We ran r2SCAN + T-matrix on a La substitutional in C in Fd3̄m (in the q = -1 charge state) (remark: not checked against measurements) and found that its lowest phonon scattering resonance frequency (sharp or broad) from phase-shift analysis is 4.3 THz.